Calculations on BaAg2P2 (I4/mmm, No. 139) (on the lattice of BaCu2P2) with HSE06 yield a calculated VBM–CBM gap of 0.0 eV.
Calculations on SrLuCuS3 (Cmcm, No. 63) with OFR2 yield a calculated VBM–CBM gap of 1.4 eV.
With HSE06, we obtain for Mg2Hg2Se3Te (P3m1, No. 156) (-1% biaxial strain in the (0001) plane) a calculated VBM–CBM gap of 0.8 eV.
Calculations on MgSnO3 (P21/m, No. 11) with QSGW yield a calculated VBM–CBM gap of 5.8 eV. Experiment gives MgSnO3 (phase not stated) an optical gap of 3.38 eV (film, direct allowed, spray-deposited from 1:1 Mg:Sn solution, annealed at 500 C, Tauc plot).